DFT results

At the DFT-PBEsol level, Te_Sb in Ca2RaSb2 (P-3m1, #164) (1 in 12) (remark: doubtful) shows a total spin moment m_s of the cell of 0.337 μB and a largest local spin magnetic moment μ_spin of 0.010 μB.
At the DFT (LDA) level, S_O (site 1 of 2) in InMn2O6Ta (R3, #146) (1 in 24) shows a total spin moment m_s of the cell of 0.000 μB and a largest local spin magnetic moment μ_spin of 4.442 μB.
At the r2SCAN+rVV10 level, Cr_Nb in NbPt2 (Immm, #71) (1 in 9) (remark: doubtful) shows a total spin moment m_s of the cell of 1.976 μB.
According to RS-DDH, P_S (site 2 of 5) in ordered Sn0.6Ge0.4SSe (P1, #1) (1 in 10) has a total spin moment m_s of the cell of 1 μB and a largest local spin magnetic moment μ_spin of 0.198 μB.
At the DFT (LDA) level, neutral V_H in rock-salt HK (32-atom cell) shows a total spin moment m_s of the cell of 1 μB and a largest local spin magnetic moment μ_spin of 0.009 μB.
According to r2SCAN+D3(BJ), neutral V_Cd (site 5 of 5) in Cd5S6Zn (Pm, #6) (24-atom cell) (remark: doubtful: the moment doesn't fit the electron count, so bands are partly filled on this k-mesh) has a total spin moment m_s of the cell of 1.855 μB and a largest local spin magnetic moment μ_spin of 0.349 μB.
At the DFT-PBEsol level, Sn_Al (site 2 of 4) in Al4As5In2Sb (P3m1, #156) (1 in 16) (remark: doubtful: the moment doesn't fit the electron count, so bands are partly filled on this k-mesh) shows a total spin moment m_s of the cell of 0.556 μB and a largest local spin magnetic moment μ_spin of 0.080 μB.
At the DFT-HSE06 level, Pt_Na (site 1 of 2) in Li2Na2NpO5 (Cm, #8) (1 in 8) shows a total spin moment m_s of the cell of 5 μB.
According to optB86b-vdW, In_Si in C4Hf2SiZr (P3m1, #156) (1 in 4) (remark: doubtful) has a total spin moment m_s of the cell of 0.276 μB and a largest local spin magnetic moment μ_spin of 0.033 μB.
According to DFT-HSE06, Pb_Ir (site 2 of 2) in FeIr3 (P4/mmm, #123) (1 in 24) (remark: doubtful) has a total spin moment m_s of the cell of 1.446 μB.
At the optPBE-vdW level, Bi_Sn in Ag2MnS4Sn (I-4, #82) (1 in 4) (remark: doubtful: the moment doesn't fit the electron count, so bands are partly filled on this k-mesh) shows a total spin moment m_s of the cell of 0.561 μB and a largest local spin magnetic moment μ_spin of 4.126 μB.
At the mBEEF level, O_P (site 3 of 4) in As3Ga2In5P4 (Cm, #8) (1 in 12) (remark: doubtful: the moment doesn't fit the electron count, so bands are partly filled on this k-mesh) shows a total spin moment m_s of the cell of 0.795 μB and a largest local spin magnetic moment μ_spin of 0.057 μB.